Simulation summary

low quartz (silica), C–As defect pair (C_Si–As_Si), charge 0, spin 1/2, about C1 symmetry, nucleus: Si with 4 O at 1.61 to 1.62 Å, 3.18 Å from the atom with the most spin; PBEsol on HSE06 geometries (remark: this charge is never the stable one); net spin on the atom (in its Voronoi cell) 0.007 electrons
reaction Al(N(CH3)2)3* + TiCpCl3* → Al(N(CH3)2)3Cl* + TiCpCl2* on Al-terminated Al3Ti(110); r²SCAN+rVV10//rev-vdW-DF2 (remark: the same calculation in rev-vdW-DF2 missed its lab check; may include the slab's own magnetism); activation barrier from the separately adsorbed reactants 1.10 eV
bare AlN (10-10) substrate, In atom (in CH3In; bonded to C, and to 2 N of the surface) of reacted InMe3 (split into CH3In (on N) and 2 × CH3 (on Al)), surface coverage 1.08 nm⁻²; r²SCAN ΔSCF on r²SCAN+rVV10 geometries (remark: not checked against measurements; other products may be lower); core-level In 3d5/2 binding-energy shift (relative to In bonded to 3 C in gaseous InMe3) -0.23 eV; initial-state part of the In 3d5/2 shift (relative to In bonded to 3 C in gaseous InMe3) 1.27 eV; final-state (screening) part of the In 3d5/2 shift (relative to In bonded to 3 C in gaseous InMe3) -1.50 eV
W at the coincidence interface of Mo(110) with bcc Ta(110), one solute atom per 0.63 nm², matched at 9:8 surface cells, rotated by 19.5°, Ta strained by 1.1% and 1.1%; r²SCAN (remark: this method missed its lab check; an idealized interface, with no sites tried inside the Ta; an atom of the conductor has entered the other material); Rice-Wang change in the work of separation per solute atom (negative if embrittling) (solute on the Mo fracture surface) 0.00 eV; change in the work of separation per area (solute on the Mo fracture surface) 0.00 J/m²
gas-phase silylation Mo((CH3)3CN)2(N(CH3)2)2 + SiH4 → Mo((CH3)3CN)2(N(CH3)2)(SiH3) + HN(CH3)2; ωB97M-V//ωB97X-D3(BJ); Eckart tunneling factor at the highest transition state (100 °C) 1; Eckart tunneling factor at the highest transition state (200 °C) 1; Eckart tunneling factor at the highest transition state (300 °C) 1; Eckart tunneling factor at the highest transition state (400 °C) 1
the reaction MoF6(g) + 7 SiH3Cl(g) → MoSi2(s) + 3/2 SiF4(g) + 7/2 SiCl2(g) + 21/2 H2(g); ωB97M(2) with measured sublimation enthalpies and rev-vdW-DF2's formation energy of the solid (remark: the same calculation in ωB97M-V missed its lab check); reaction enthalpy at 298 K -4.91 eV
isolated neutral Ca–Sb atom pair, lowest-energy electronic solution found, vs. two non-interacting atoms; scalar-relativistic r²SCAN (remark: not checked against measurements); interaction energy (2 Å apart) 3.093 eV; interaction energy (2.2 Å apart) 0.707 eV; interaction energy (2.4 Å apart) -0.534 eV; interaction energy (2.6 Å apart) -1.217 eV
bare Pt(111) surface, reaction [C2H5O]* + Ru(tmm)(CO)3 → [C2H5O]Ru(tmm)(CO)2* + CO (Ru(tmm)(CO)3 = tricarbonyl(trimethylenemethane)ruthenium) at a full inhibitor layer of ethanol (bound by EtOH → C2H5O* + ½ H2; 4.2 per nm²), surface cell area 1.67 nm², p = 10 Pa; transition-state theory on r²SCAN+rVV10 (remark: not checked against measurements; an unconfirmed saddle; the reference layer relaxed to a lower form; with estimated vibrations); log10 of the net rate per site in s⁻¹, ignoring competing reactions (150 °C) -16.0; log10 of the net rate per site in s⁻¹, ignoring competing reactions (250 °C) -13.3; log10 of the net rate per site in s⁻¹, ignoring competing reactions (350 °C) -11.5
PbF2(111) in the β phase, reaction Pb(OCH3)* + F* → Pb vacancy + PbF(OCH3)(g) at a top Pb atom (originally bonded to 7 F), surface area of 1.35 nm² per cell; rev-vdW-DF2//r²SCAN+rVV10 (remark: not checked against measurements; the vacancy's form may be peculiar to r2SCAN+rVV10); desorption energy of the etch product 2.62 eV
zinc blende gallium antimonide, substitutional In on the Ga site, charge-neutral; HSE; distance from In to Sb (the 4 nearest Sb) 2.77 Å; stretching force constant between In and Sb (the 4 nearest Sb) 5.8 eV/Å²
RuO4 adsorbed on bare Cu2O(111), coverage 0.81 per nm², intact; r²SCAN+rVV10 (remark: partly dissociated, with a bond stretched by over 18%; a bond of the surface opens); shortest bond from adsorbate O to surface Cu 1.84 Å; shortest bond from adsorbate Ru to surface O 2.16 Å; largest change in Ru-O bond length on adsorption 0.317 Å
amorphous In-Ga-Zn oxide (In:Ga:Zn = 1:1:2), Zn atom (neighbours O at 1.83, 1.85 and 1.99 Å; nearest metal Ga at 2.75 Å; 2.39 Å from the defect) at an O vacancy (charge +2; the missing O was bonded to 1 Ga and 2 Zn; nearest metals Zn at 2.4 Å, Zn at 2.5 Å, Ga at 3.0 Å, Zn at 3.6 Å and Zn at 3.6 Å); HSE06 on r²SCAN geometries (remark: such values missed their lab check; a learned potential made the glass; the sign means little, as η is near 1); quadrupole coupling C_Q of ⁶⁷Zn 49.8 MHz; field-gradient asymmetry η 0.90
formation of [GeCl3]⁻ together with rearranged [NiPr2]⁺ by electron impact on GeCl3(NiPr2)(g); r²SCAN-D4//ωB97X-D3(BJ) (remark: not checked against measurements); thermochemical threshold energy at 0 K 4.22 eV
Cl⁻ formation from gaseous InCl2I by electron-induced ion-pair dissociation, leaving InClI⁺; B2GP-PLYP-D3(BJ)//ωB97X-D3(BJ) (remark: not checked against measurements); thermochemical threshold energy at 0 K 7.74 eV
cobalt disilicide [Fm-3m, no. 225], free-standing 2.97 nm thick (111) film, 29-layer slab, Si-terminated on both sides, outermost Si–Si interlayer spacing 1.53 Å before relaxation, transport along [1-21] at 300 K; RPBE on rescaled r²SCAN geometries (remark: not checked against measurements); ballistic conductance per width 28.3 G₀/nm; ballistic conductance per cross-sectional area 0.729 ×10¹⁵ S/m²; ratio to the bulk's ballistic conductance per area 0.914; ratio to the bulk's conductivity (at the same constant relaxation time) 0.737
aqueous cleavage of the Zn-O bond of Zn(OH)(H2O)2-OZn(OH)(H2O)2 (a cluster model of an oxide of In, Ga, Zn or Sn, such as IGZO or ITO) by H2O2 (keeping its O-O bond), microsolvated by 3 extra waters, 1 mol/L etchant, metal binds the entering ligand first; r²SCAN-D4/SMD//B3LYP-D4 (remark: this method missed its lab check; the metal has fewer neighbors than in many solids, so may react far more easily than its film; the metal may hold too few waters; ωB97M-V's barriers on metals are below measured ones; forms with a further bridge, which can be much lower, were left out); Gibbs energy barrier at 25 °C (largest rise from the reactants or any minimum reached first) 26.9 kJ/mol; log10 of the Eyring rate per bond in s⁻¹ (25 °C, 1 mol/L of etchant) 8.1